Within PBE, GePN$_{3}$ [Amm2, orthorhombic] is found to have a directional harmonic mean hole mass ⟨1/m$_{h}$*⟩⁻¹ of 0.851 m_e.